4H-barium manganese trioxide; r²SCAN+U; formation energy -2.53 eV per atom
Mg2CdS3 (Cc); r²SCAN+rVV10; formation energy -1.36 eV per atom
Sr3Ga2O6 (Pbcn); DFT-r2SCAN; formation energy -2.57 eV per atom
defect chalcopyrite cadmium selenogallate; r²SCAN+rVV10; formation energy -0.73 eV per atom
Y₂In₃ intermetallic (Fdd2); DFT-r2SCAN; formation energy -0.60 eV per atom
titanium niobium germanide (Ti₄NbGe₃) (P3̄1m); DFT-r2SCAN; formation energy -0.71 eV per atom
corundum-type In2O3 (R-3c); r²SCAN+U; formation energy -1.92 eV per atom; vs measured: formation enthalpy -925.92 kJ/mol (α, 298 K)
Ag₂MgSiTe₄ (I4̄); r²SCANh; formation energy -0.39 eV per atom
WRu2 (Cmcm); r²SCAN+rVV10; formation energy 0.06 eV per atom
D019 Fe3Ga (P63/mmc); DFT-r2SCAN; formation energy -0.09 eV per atom
AlCdNO (Pca2₁); DFT-HSE06; formation energy -1.32 eV per atom
barium magnesium titanium oxide (Ba₂MgTiO₅) (Ima2); r²SCAN+U; formation energy -3.12 eV per atom
CrNaO₆Si₂ (C2/c); r²SCAN+U; formation energy -2.83 eV per atom
rubidium copper selenide (RbCu₅Se₃) (Pmma); DFT-r2SCAN; formation energy -0.40 eV per atom
CaAl2O4 (P21); DFT-r2SCAN; formation energy -3.31 eV per atom; vs measured: CaAl2O4 (P21/c): formation enthalpy -2326.3 kJ/mol (298.15 K)
ZnBeGe2N4 (Pc); DFT-r2SCAN; formation energy -0.53 eV per atom
lanthanum bismuth titanium oxide (LaBi₃Ti₃O₁₂) (Pc); r²SCAN+rVV10; formation energy -2.72 eV per atom
AsInSe (C2/m); r²SCAN+rVV10; formation energy -0.35 eV per atom
lanthanum titanium oxide (La₂TiO₅) (Pnma); DFT-r2SCAN; formation energy -3.68 eV per atom
YZnSn intermetallic (P6₃/mmc); r²SCAN+rVV10; formation energy -0.71 eV per atom
perovskite calcium iridate; DFT-r2SCAN; formation energy -1.86 eV per atom
calcium cobalt silicide (CaCoSi₂) (P2₁/m); DFT-r2SCAN; formation energy -0.53 eV per atom
LuMoO4 (P2/c), no spin; r²SCANh; formation energy -2.82 eV per atom
Sc3IrO (Cmcm); DFT-r2SCAN; formation energy -1.78 eV per atom